We ran PW91 on a Ge_{B} center in a sheet of BSb (1 of 16 replaced) and found that its total spin magnetic moment of the cell is 1 Bohr magnetons and its max. atomic spin moment ms is 0.061 Bohr magnetons. When a Pb_{In} center in Ga2Al3InN6 (Cm) (1 of 4 replaced) is calculated with HSE03, the total spin magnetic moment of the cell is 1 Bohr magnetons and the max. atomic spin moment ms is 0.194 Bohr magnetons. We ran PBE+D4+U on a Zn_{Ga} center in Ga2S2Te (I41md) (with 25% zinc) (remark: doubtful: the moment doesn't fit the electron count, so bands are partly filled on this k-mesh) and found that its total spin magnetic moment of the cell is 0.819 Bohr magnetons and its max. atomic spin moment ms is 0.224 Bohr magnetons. We ran DFT-r2SCAN on a neutral Mg vacancy (site 4 of 5) in Mg5ZnO6 (Cm) (36-atom cell) and found that its total spin magnetic moment of the cell is 2 Bohr magnetons and its max. atomic spin moment ms is 0.202 Bohr magnetons.